Formula & System & Functional & Remark & Electric quadrupole coupling constant C_Q of the O-17 nucleus [MHz] \\
\hline
low-density a-InGaZnO$_4$ (ρ = 5.53 g/cm³) & O atom (bonded to 3 In and 1 Ga; to 3 In without the defect; 3.89 Å from the defect) at an O vacancy (charge 0; the missing O was bonded to 1 In, 1 Ga and 2 Zn; nearest metals In at 1.9 Å, Zn at 2.0 Å, Zn at 2.2 Å, Ga at 2.3 Å and Zn at 3.6 Å) & HSE06 on r2SCAN geometries & such values missed their lab check; a learned potential made the glass & 3.49 \\